Relaxed structures from a DFT study of Cl on C's site next to Sc on Si's site in SiC (P63mc); 4H polytype

They can include metastable forms, forms that only their symmetry keeps from distorting, and reference structures, such as a clean host or a free molecule. Many lattices were held, and may come from another functional. Learned potentials proposed many of the starting structures, and made any amorphous part.

A supercell with the defect (47 C, 1 Cl, 1 Sc and 47 Si atoms), relaxed in r2SCAN:
96
Lattice="9.2337 5.3311 0 -9.2337 5.3311 0 0 5.3311 10.0772" pbc="T T T"
Si -4.62 7.997 0.007
Si 1.535 8.003 0.008
Cl -1.547 2.673 1.838
C 1.588 2.718 1.838
C -6.11 5.304 1.848
C -0.028 10.591 1.843
C 3.079 5.337 1.885
C 6.137 5.289 1.878
C -3.1 5.371 1.883
C 0.026 5.375 1.88
C -4.626 7.988 1.902
C -1.545 7.994 1.894
C 1.537 8.01 1.904
C 4.575 7.997 1.874
Si -4.618 4.441 2.502
Si 1.549 4.448 2.502
Si 4.585 4.411 2.521
Si -6.185 7.057 2.529
Si -3.09 7.145 2.536
Si 3.042 7.102 2.52
Si 0.009 7.154 2.534
Si -1.54 9.76 2.517
Si 1.567 9.826 2.532
Si -1.533 4.789 2.6
Si 5.86 6.932 2.596
Si -8.644 6.768 2.702
C 1.547 4.437 4.398
C -1.535 4.464 4.409
C -6.141 7.105 4.42
C -3.07 7.113 4.439
C -0.001 7.115 4.439
C 3.081 7.1 4.408
C 6.141 7.1 4.402
C -4.617 9.768 4.414
C -1.536 9.768 4.429
C 1.547 9.759 4.425
C 4.616 9.768 4.396
C 0.024 12.431 4.426
Si -3.103 5.333 5.038
Si 0.03 5.333 5.038
Si 3.08 5.328 5.037
Si -4.623 7.994 5.04
Si 1.554 7.991 5.04
Si 4.6 8.005 5.041
Si 7.705 7.993 5.002
Si -3.08 10.651 5.039
Si 3.076 10.663 5.038
Si -7.671 7.999 5.055
Si -1.537 7.998 5.089
Si 0.013 10.654 5.052
C 0.022 5.308 6.903
C -4.643 7.992 6.912
C 1.57 7.987 6.912
C 4.616 7.998 6.911
C 6.132 10.639 6.901
C -6.156 10.662 6.924
C -3.086 10.692 6.903
C 0.008 10.689 6.914
C 3.08 10.662 6.925
C -1.541 13.329 6.896
C 1.544 13.331 6.923
C -1.54 7.998 7.047
Si -1.542 6.101 7.53
Si -3.184 8.949 7.542
Si 0.105 8.945 7.54
Si -1.539 11.557 7.55
Si 1.541 6.219 7.562
Si -6.173 8.89 7.566
Si 3.097 8.891 7.563
Si 6.148 8.867 7.556
Si -4.63 11.569 7.558
Si 1.554 11.567 7.564
Si 4.613 11.552 7.556
Si 0.006 14.197 7.555
C -1.544 5.94 9.364
C 6.138 8.837 9.449
C -6.206 8.892 9.448
C 3.131 8.899 9.445
C -3.32 9.032 9.38
C 0.24 9.032 9.373
C -4.647 11.594 9.442
C -1.54 11.55 9.444
C 4.626 11.557 9.448
C 0.013 14.166 9.44
C 1.527 6.225 9.452
Sc -1.539 7.998 9.452
C 1.573 11.594 9.455
Si -4.67 8.018 10.05
Si 6.147 10.606 10.048
Si 1.592 8.026 10.05
Si -6.151 10.66 10.062
Si -3.121 10.705 10.053
Si 0.043 10.704 10.051
Si 3.083 10.663 10.069
Si -1.538 13.327 10.072
Si -0.001 15.931 10.053

A supercell with the defect (47 C, 1 Cl, 1 Sc and 47 Si atoms), relaxed in HSE06:
96
Lattice="9.2337 5.3311 0 -9.2337 5.3311 0 0 5.3311 10.0772" pbc="T T T"
Si 4.613 2.667 0.008
Si 1.535 8.003 0.009
Cl -1.549 2.674 1.845
C 1.589 2.718 1.84
C -6.111 5.305 1.849
C -0.027 10.589 1.846
C 3.08 5.338 1.886
C 6.137 5.289 1.879
C -3.101 5.372 1.884
C 0.025 5.375 1.881
C -4.625 7.988 1.903
C -1.545 7.993 1.895
C 1.537 8.009 1.904
C 4.574 7.997 1.875
Si -4.619 4.442 2.503
Si 1.549 4.448 2.503
Si 4.585 4.411 2.521
Si -6.182 7.058 2.528
Si -3.09 7.146 2.537
Si 3.041 7.102 2.52
Si 0.009 7.155 2.534
Si -1.54 9.76 2.518
Si 1.567 9.823 2.531
Si -1.534 4.789 2.602
Si 5.86 6.933 2.597
Si -8.641 6.766 2.707
C 1.546 4.438 4.399
C -1.536 4.465 4.41
C -6.142 7.106 4.418
C -3.071 7.113 4.439
C -0.003 7.115 4.44
C 3.081 7.099 4.408
C 6.139 7.101 4.404
C -4.618 9.769 4.414
C -1.537 9.768 4.43
C 1.545 9.759 4.424
C 4.615 9.768 4.396
C 0.021 12.433 4.428
Si -3.104 5.334 5.038
Si 0.029 5.334 5.038
Si 3.079 5.328 5.037
Si -4.624 7.995 5.039
Si 1.553 7.991 5.04
Si 4.598 8.006 5.042
Si 7.704 7.994 5.003
Si -3.081 10.652 5.039
Si 3.073 10.664 5.035
Si -7.672 7.998 5.054
Si -1.538 7.998 5.091
Si 0.013 10.655 5.051
C 0.022 5.309 6.903
C -4.644 7.992 6.912
C 1.569 7.986 6.912
C 4.615 7.999 6.912
C 6.131 10.64 6.901
C -6.157 10.662 6.925
C -3.086 10.693 6.904
C 0.007 10.689 6.913
C 3.079 10.662 6.924
C -1.542 13.33 6.897
C 1.543 13.331 6.923
C -1.541 7.999 7.049
Si -1.542 6.101 7.53
Si 0.105 8.946 7.539
Si -3.186 8.95 7.541
Si 1.541 6.219 7.563
Si -6.173 8.891 7.566
Si 3.095 8.892 7.563
Si 6.148 8.868 7.557
Si -4.631 11.569 7.558
Si -1.54 11.558 7.55
Si 1.553 11.567 7.564
Si 4.611 11.552 7.556
Si 0.006 14.198 7.556
C -1.544 5.941 9.365
C 6.138 8.837 9.45
C -6.207 8.893 9.448
C 3.131 8.9 9.445
C -3.321 9.032 9.38
C 0.239 9.032 9.373
C -4.648 11.595 9.443
C -1.54 11.551 9.445
C 4.625 11.557 9.448
C 0.012 14.166 9.441
C 1.527 6.225 9.453
Sc -1.54 7.998 9.451
C 1.573 11.595 9.455
Si -4.672 8.019 10.049
Si 6.146 10.605 10.049
Si 1.593 8.026 10.051
Si -6.152 10.661 10.062
Si -3.122 10.707 10.053
Si 0.044 10.705 10.051
Si 3.083 10.664 10.069
Si -1.538 13.328 10.073
Si 0 15.93 10.055

A supercell with the defect (47 C, 1 Cl, 1 Sc and 47 Si atoms), relaxed in PBEsol:
96
Lattice="9.2337 5.3311 0 -9.2337 5.3311 0 0 5.3311 10.0772" pbc="T T T"
Si -4.611 7.997 0.007
Si 1.54 7.998 0.007
Cl -1.55 2.677 1.823
C 1.584 2.677 1.866
C -6.157 5.331 1.882
C 3.076 5.329 1.879
C 6.155 5.268 1.865
C -3.126 5.37 1.874
C 0.054 5.371 1.865
C -4.615 7.996 1.901
C -1.539 8 1.889
C 1.534 7.997 1.902
C 4.564 8.018 1.865
C 0.007 10.614 1.874
Si -4.629 4.448 2.502
Si 1.552 4.448 2.5
Si 4.599 4.432 2.522
Si -6.13 7.088 2.519
Si -3.071 7.136 2.544
Si -0.005 7.131 2.539
Si 3.057 7.089 2.525
Si -1.539 9.757 2.517
Si 1.567 9.76 2.521
Si 0.332 1.586 2.611
Si -1.53 4.911 2.636
Si 5.762 6.874 2.63
C 1.549 4.436 4.394
C -1.535 4.465 4.42
C -6.151 7.1 4.407
C -3.073 7.113 4.444
C 0.003 7.113 4.442
C 3.079 7.099 4.41
C 6.139 7.1 4.413
C -4.614 9.764 4.414
C -1.535 9.764 4.428
C 1.545 9.768 4.413
C 4.615 9.767 4.396
C 0.02 12.432 4.409
Si -3.101 5.333 5.043
Si 0.031 5.333 5.041
Si 3.083 5.328 5.036
Si -7.672 8.003 5.042
Si -4.626 7.992 5.039
Si 1.555 7.993 5.037
Si 4.6 8.002 5.046
Si 7.696 7.998 5.006
Si -3.081 10.651 5.042
Si 0.008 10.651 5.04
Si 3.08 10.66 5.036
Si -1.535 7.993 5.094
C 0.031 5.306 6.907
C -4.648 7.986 6.912
C 1.576 7.987 6.91
C 4.617 7.996 6.916
C 6.132 10.638 6.908
C -6.154 10.659 6.924
C -3.082 10.69 6.908
C 0.011 10.691 6.905
C 3.082 10.66 6.923
C -1.536 13.326 6.9
C 1.543 13.328 6.914
C -1.536 7.996 7.052
Si -1.535 6.097 7.531
Si -3.183 8.945 7.539
Si 0.112 8.945 7.536
Si 1.547 6.219 7.561
Si -6.173 8.889 7.567
Si 3.099 8.89 7.567
Si 6.151 8.864 7.558
Si 4.614 11.549 7.563
Si -4.629 11.565 7.562
Si -1.537 11.555 7.555
Si 1.556 11.566 7.561
Si 0.01 14.196 7.558
C -1.531 5.941 9.373
Sc -1.533 7.997 9.419
C 6.145 8.833 9.445
C -3.31 9.025 9.381
C 0.249 9.026 9.376
C -1.534 11.548 9.449
C -4.646 11.59 9.449
C 1.58 11.594 9.447
C 0.021 14.167 9.445
C 1.535 6.225 9.452
C -6.202 8.896 9.452
C 3.136 8.896 9.45
C 4.631 11.554 9.454
Si 1.601 8.017 10.05
Si -4.665 8.018 10.053
Si 6.154 10.6 10.052
Si -6.152 10.661 10.071
Si -3.117 10.699 10.058
Si 0.053 10.702 10.053
Si 3.085 10.66 10.07
Si -1.532 13.329 10.073
Si 0.016 15.932 10.054

A supercell with the defect (47 C, 1 Cl, 1 Sc and 47 Si atoms), relaxed in RPBE:
96
Lattice="9.2337 5.3311 0 -9.2337 5.3311 0 0 5.3311 10.0772" pbc="T T T"
Si -4.61 7.994 0.008
Si 1.539 7.994 0.008
Cl -1.546 2.679 1.851
C 1.583 2.673 1.867
C -6.159 5.328 1.883
C 3.08 5.328 1.882
C 6.15 5.278 1.87
C -3.141 5.359 1.862
C 0.069 5.361 1.852
C -4.608 7.993 1.9
C -1.539 8.015 1.876
C 1.529 7.995 1.903
C 4.568 8.008 1.868
C 0.01 10.616 1.875
Si -4.629 4.446 2.502
Si 1.552 4.447 2.501
Si 4.6 4.423 2.521
Si -6.123 7.087 2.517
Si -3.053 7.123 2.545
Si -0.023 7.119 2.541
Si 3.048 7.089 2.523
Si -1.538 9.76 2.517
Si 1.565 9.755 2.521
Si 0.32 1.592 2.607
Si 5.81 6.903 2.614
Si -1.531 5.027 2.676
C 1.547 4.436 4.395
C -1.536 4.464 4.43
C -6.151 7.099 4.406
C -3.077 7.115 4.446
C 0.006 7.115 4.444
C 3.08 7.097 4.408
C 6.139 7.1 4.41
C -4.615 9.766 4.413
C -1.535 9.764 4.426
C 1.545 9.769 4.413
C 4.615 9.766 4.396
C 0.02 12.432 4.409
Si -3.1 5.334 5.046
Si 0.028 5.335 5.045
Si 3.081 5.327 5.036
Si -7.672 8.003 5.041
Si -4.627 7.992 5.038
Si 1.556 7.993 5.037
Si 4.599 8.002 5.043
Si 7.696 8 5.006
Si -3.081 10.65 5.04
Si 0.008 10.65 5.039
Si 3.081 10.659 5.036
Si -1.536 7.99 5.091
C 0.033 5.307 6.91
C -4.649 7.985 6.911
C 1.577 7.986 6.909
C 4.617 7.994 6.914
C 6.13 10.638 6.91
C -6.154 10.658 6.923
C -3.083 10.688 6.905
C 0.01 10.689 6.904
C 3.081 10.659 6.923
C -1.536 13.324 6.9
C 1.543 13.326 6.913
C -1.536 7.994 7.047
Si -1.536 6.097 7.531
Si -3.181 8.941 7.536
Si 0.109 8.94 7.534
Si 1.547 6.218 7.561
Si -6.173 8.888 7.567
Si 3.099 8.889 7.567
Si 6.15 8.864 7.556
Si 4.613 11.549 7.562
Si -4.629 11.563 7.561
Si -1.537 11.552 7.555
Si 1.556 11.564 7.56
Si 0.01 14.195 7.556
C -1.533 5.934 9.372
Sc -1.534 7.994 9.448
C 6.143 8.831 9.443
C -3.315 9.022 9.376
C 0.251 9.023 9.372
C -1.535 11.543 9.449
C -4.649 11.589 9.446
C 1.582 11.592 9.444
C 0.022 14.164 9.442
C 1.533 6.223 9.452
C -6.204 8.894 9.453
C 3.137 8.894 9.451
C 4.63 11.553 9.453
Si 1.601 8.015 10.048
Si -4.666 8.016 10.051
Si 6.152 10.597 10.05
Si -6.153 10.661 10.07
Si -3.122 10.695 10.056
Si 0.055 10.698 10.051
Si 3.086 10.66 10.07
Si -1.533 13.328 10.068
Si 0.015 15.929 10.051
